First-principles data

When the reaction Ga(CH3)3(g) + NH2* → NH(Ga(CH3)2)* + CH4(g) (exchange with a surface group; the two bonds swap partners) at a surface Ga atom on otherwise H-covered GaN(0001) (H on three top atoms in four, a neighbouring Ga bears H, 1.05 nm² cell) is calculated with ωB97M-V//r2SCAN+rVV10 (remark: not checked against measurements; other bonds change too; the surface rearranged as it relaxed), the activation barrier from the start of the path is 2.43 eV, the energy of the transition state above the separated reactants is 0.40 eV and the reverse reaction barrier relative to the adsorbed product state is 1.54 eV.